| Compound | Symmetry | Case | Theory | Remark | Result |
|---|---|---|---|---|---|
| defect chalcopyrite CdAl2Te4 | - | H at an interstitial site | DD-RSH-CAM | - | (-/+) CTL above the VBM 1.44 eV; (-/+) CTL below the CBM 1.45 eV |
| cubic antiperovskite Ca3SnO | - | Cl incorporated on the O sublattice | hybrid DFT (HSE06) | - | (0/+) CTL above the VBM 0.37 eV; (0/+) CTL below the CBM 0.00 eV |
| kyawthuite (bismuth antimonate) | C2/c | Cr incorporated on the Sb sublattice | hybrid DFT (HSE06) | - | (-/0) CTL above the VBM 1.11 eV; (-/0) CTL below the CBM 3.18 eV; (2-/-) CTL above the VBM 1.93 eV; (2-/-) CTL below the CBM 2.37 eV |
| Na6MgS4 | P63mc | N on S's site, site 2b at 1/3 2/3 0.06 | r2SCAN with HSE06 band edges | - | (0/2+) CTL above the VBM 1.17 eV; (0/2+) CTL below the CBM 2.39 eV; (-/0) CTL above the VBM 2.29 eV; (-/0) CTL below the CBM 1.27 eV |
| Ca1 O5 Te2 | P21/c | native Te interstitial | r2SCAN with HSE06 band edges | - | (2-/-) CTL above the VBM 3.11 eV; (2-/-) CTL below the CBM 1.61 eV |
| silicon | - | complex of a substitutional Au impurity and a substitutional Bi impurity | hybrid DFT (HSE06) | - | (0/+) CTL above the VBM 0.24 eV; (0/+) CTL below the CBM 0.90 eV; (-/0) CTL above the VBM 0.71 eV; (-/0) CTL below the CBM 0.43 eV |
| β-Si3N4 | P63/m | O on N's site next to interstitial O | hybrid DFT (HSE06) | - | (-/0) CTL above the VBM 1.29 eV; (-/0) CTL below the CBM 4.48 eV; (3-/-) CTL above the VBM 5.55 eV; (3-/-) CTL below the CBM 0.23 eV |
| La2SnS5 | Pbam | Sb on Sn's site | hybrid DFT (HSE06) | - | (0/+) CTL above the VBM 0.43 eV; (0/+) CTL below the CBM 0.16 eV; (-/0) CTL above the VBM 0.50 eV; (-/0) CTL below the CBM 0.10 eV |
| La2 Mo1 O6 | I41/acd | C incorporated on the O sublattice, 32g site at (0.17, 0.08, 0.84) | hybrid DFT (HSE06) | - | (3+/4+) CTL above the VBM 1.17 eV; (3+/4+) CTL below the CBM 2.83 eV; (0/+) CTL above the VBM 2.05 eV; (0/+) CTL below the CBM 1.95 eV; (-/0) CTL above the VBM 3.23 eV; (-/0) CTL below the CBM 0.77 eV |
| Be2SeS | I-42d | S vacancy | DD-RSH-CAM | further charges may be stable | (+/2+) CTL above the VBM 2.32 eV; (+/2+) CTL below the CBM 1.90 eV; (0/+) CTL above the VBM 2.38 eV; (0/+) CTL below the CBM 1.84 eV |
| Cu2 Ga1 O4 Sc1 | P-3m1 | Si incorporated on the Ga sublattice | r2SCAN with HSE06 band edges | - | (0/+) CTL above the VBM 2.46 eV; (0/+) CTL below the CBM 0.06 eV |
| Al1 Cu1 Mg2 Se4 | I-42m | Zn incorporated on the Cu sublattice | r2SCAN with HSE06 band edges | further charges may be stable | (-/+) CTL above the VBM 2.60 eV; (-/+) CTL below the CBM 0.11 eV |